FeSi-type PtAl (+3.6% uniaxial strain along [111]) was studied in AM05, where its cell volume per atom equals 15 Å³ per atom.